* Al-doped HfO2/SiO2/Si(001), Hf atom (bonded to 6 O at 1.95 to 2.80 Å; 4.8 Å into the amorphous HfO2 from the SiO2/HfO2 interface nearest the channel's lower face) in a stack: HSE06 hybrid DFT (remark: one small model of the interface) Hf IAO charge (ground state) 1.60 e
* amorphous HfO2 on single-layer WSe2, Hf atom (bonded to 7 O at 1.98 to 2.34 Å; 2.0 Å from the defect's centre; 2.9 Å into the amorphous HfO2 from the interface) at an O dangling bond (backed by two Hf) (charge -1; 1.6 Å into the amorphous HfO2 from the interface) in a stack: HSE06 on HSE06+D3(BJ) geometries (remark: one small model of the interface) Hf IAO charge (ground state) 1.58 e
* amorphous SiO2 with a monoclinic HfO2(001) overlayer, Hf atom (bonded to 5 O at 2.02 to 2.44 Å and 1 Hf at 3.73 Å; 2.1 Å from the defect's centre; 1.5 Å into the monoclinic HfO2 from the interface) at an O vacancy (charge -2; 1.8 Å into the monoclinic HfO2 from the interface) in a stack: HSE06 hybrid DFT (remark: one small model of the interface) Hf IAO charge (ground state) 1.13 e
* HfO2 on GaAs(110), Hf atom (bonded to 7 O at 2.06 to 2.27 Å; 5.2 Å into the amorphous HfO2 from the interface) in a stack: HSE06 hybrid DFT (remark: one small model of the interface) Hf IAO charge (ground state) 1.54 e